Computed values

clean m-HfO₂(001), surface Hf atom (bonded to 6 O, and to Cl of the adsorbate; 1.0 Å below the adsorbate-free surface's top heavy atom) beside reacted Si2Cl6 (split into Cl4Si2 (on O) and 2 × Cl (on Hf)), θ = 0.95 nm⁻²
functional: r²SCAN on r²SCAN+rVV10 geometries
remark: the surface is metastable, as it has a lower form; other products may be lower
ground-state partial charge on Hf from Bader analysis: 2.62 e
Hf Bader charge (core-hole state, incl. hole charge): 2.73 e